DFT results

[DFT-r2SCAN] orthorhombic Li2TaO3 (No. 71): bulk modulus = 157 GPa
[DFT-PBEsol] tetragonal TiTa2Nb2 (No. 139): bulk modulus = 173 GPa
[r²SCAN+rVV10] AgCd3 (P-6m2): bulk modulus = 76 GPa
[r²SCAN+U+rVV10] PdSn3O8 (R-3m): bulk modulus = 90 GPa
[DFT-PBEsol] cubic La3MgN (No. 221): bulk modulus = 61 GPa
[DFT-r2SCAN] rhombohedral ordered Zr0.75Ti0.25C (No. 166): bulk modulus = 235 GPa
[DFT-r2SCAN] monoclinic La5Nb2O12 (No. 12): bulk modulus = 141 GPa
[DFT-r2SCAN] Cu16RuMo7O32 (P1): bulk modulus = 45 GPa
[DFT-r2SCAN] EuCuH3 (Pm-3m): bulk modulus = 80 GPa
[r²SCAN+U] monoclinic PrMoO4 (No. 15): bulk modulus = 141 GPa
[r²SCAN+rVV10] K3BiTe3 (P213): bulk modulus = 13 GPa
[r²SCAN+rVV10] orthorhombic CaCeGe2 (No. 63): bulk modulus = 61 GPa
[DFT-r2SCAN] orthorhombic HfZrO (No. 31): bulk modulus = 174 GPa
[DFT-r2SCAN] NaAcS2 (R-3m): bulk modulus = 37 GPa
[DFT (LDA)] trigonal Hf2C (No. 164): bulk modulus = 147 GPa
[r²SCAN+U+rVV10] TiV2O4 (Fd-3m): bulk modulus = 186 GPa